First-principles data

NbTa2CN2(11-20) slab [P3m1], film 8.9 angstroms in thickness
functional: r2SCAN+SOC
density of states within about 0.2 eV of the Fermi level: 0.438 states/eV per atom

Al2AgPtTi2(11-20) slab [P-6m2], film 6.6 angstroms in thickness
functional: r2SCAN+SOC
density of states within about 0.2 eV of the Fermi level: 0.936 states/eV per atom

MnPdCaGe2 [I-4m2]
functional: PBEsol+SOC
density of states within about 0.2 eV of the Fermi level: 0.537 states/eV per atom
largest spin moment on one atom: 3.219 μB
largest orbital moment on one atom, in size: 0.014 μB

GaInPd2Ca(100) slab [P4/nmm], film 6.5 angstroms in thickness
functional: MS-B86bl
density of states within about 0.2 eV of the Fermi level: 0.398 states/eV per atom

dicobalt nitride(100) slab [Pnnm], film 10.6 angstroms in thickness
functional: TASK
remark: doubtful: the average over energy may be far from the value at the Fermi level itself, and can even change the other way
density of states within about 0.2 eV of the Fermi level: 0.881 states/eV per atom

BiPd4As3(010) slab [Imm2], film 12.0 angstroms in thickness
functional: BEEF-vdW
density of states within about 0.2 eV of the Fermi level: 0.548 states/eV per atom

Al3CuPt4 [Fmmm]
functional: PBEsol
remark: doubtful: it relaxed to a cell whose proportions differ from the given one's by over 8%
density of states within about 0.2 eV of the Fermi level: 0.202 states/eV per atom
shear modulus (Hill average): 88.87 GPa
Young's modulus (Hill average): 233.9 GPa
elastic constant C11: 308.1 GPa
elastic constant C12: 171.7 GPa
elastic constant C13: 165.2 GPa

RuWV4 [Cmmm]
functional: r2SCAN+SOC
density of states within about 0.2 eV of the Fermi level: 0.486 states/eV per atom

Zn2Pt3V [P4/mmm]
functional: PBEsol
density of states within about 0.2 eV of the Fermi level: 0.510 states/eV per atom
shear modulus (Hill average): 91.60 GPa
Young's modulus (Hill average): 241.1 GPa
elastic constant C11: 400.9 GPa
elastic constant C12: 103.7 GPa
elastic constant C13: 168.9 GPa

MoTaN2 [P-3m1]
functional: LDA
density of states within about 0.2 eV of the Fermi level: 0.369 states/eV per atom
mean Fermi velocity: 6.471 10⁵ m/s

IrRuBaAs2(100) slab [I-4m2], film 4.1 angstroms in thickness
functional: r2SCAN+SOC
density of states within about 0.2 eV of the Fermi level: 0.484 states/eV per atom

NiScSi3(100) slab [Cmmm], film 3.8 angstroms in thickness
functional: PBEsol
density of states within about 0.2 eV of the Fermi level: 0.597 states/eV per atom